Calculated properties

Formula, Symmetry, System, Functional, Remark, Result, measured
KYSSe, R3m, -, MS1, -, average electron effective mass 0.59 mₑ, -
GaAl5P5As, Cm, at 3 GPa, hybrid DFT (HSE06), -, theoretical E_gap 2.1 eV, -
zinc blende BeS, F-43m, -, DFT (PBEsol), -, theoretical E_gap 2.9 eV, band gap = 5.5 eV
Sr2ScAg3, P4/mmm, -, DFT (PBEsol), -, ρλ perpendicular to the c-axis 11.56 10⁻¹⁶ Ω m²; ρλ product along [001] 18.69 10⁻¹⁶ Ω m²; polycrystalline Poisson's ratio ν (Hill average) 0.310; polycrystalline P-wave velocity 3.447 km/s; transverse elastic wave velocity in the polycrystal 1.808 km/s; Debye temperature from elastic wave velocities 206.5 K, -
WPtAl, P4/nmm, -, DFT (r2SCAN), -, intrinsic resistivity at 300 K 15 μΩ·cm, -
La4PSbBi2, P2/m, -, MN15-L, -, electronic density of states near the Fermi level (within about 0.4 eV) 0.226 states/eV per atom, -
HfNiBi, F-43m, -1.5% biaxial strain in the (110) plane, DFT (PBEsol), without LO-TO splitting, ω_max(Γ) 203 cm^-1, -
Sc2GaAlN4, P2/m, -1% uniaxial strain along [100], GW (G0W0 from r²SCAN), -, theoretical direct band gap 2.305 eV, -
HfTiGe2O8, Cmmm, -, OFR2, doubtful: it includes the strain energy of another functional's geometry, formation energy per atom -2.5 eV per atom, -
Ca2HgZn3O6, P3m1, -, MS2, doubtful: it includes the strain energy of another functional's geometry, formation energy per atom -1.7 eV per atom, -
Ti2IrNiCu2Al2, P-4m2, -, hybrid DFT (HSE06), -, electronic density of states near the Fermi level (within about 0.2 eV) 0.478 states/eV per atom, -
Ti2TaMoNb2C6, C2, -1.5% biaxial strain in the (001) plane, DFT (r2SCAN), without LO-TO splitting, ω_max(Γ) 728 cm^-1, -
KAlSbH, R3m, -, PBEsol+D4, -, "frequency of the lowest Γ-point optical mode (negative values denote imaginary frequencies) 89.57 cm^-1; relative permittivity ε_r (electronic contribution, averaged over directions) 7.016; directionally averaged long-wavelength refractive index 2.649; refractive index difference n_e − n_o -0.669", -
Cs2MgC2O6, R-3m, -, DFT (PBEsol), doubtful: it relaxed to a cell whose proportions differ from the given one's by over 8%; without LO-TO splitting, ω_max(Γ) 1408 cm^-1, -
Cr3Si-type Mo3Pt, -, -, DFT (r2SCAN), -, bulk modulus B 285 GPa, -
ordered Mg0.6Zn0.4O, R-3m, +0.8% biaxial strain in the (0001) plane, DFT (LDA), -, theoretical direct band gap 2.905 eV, -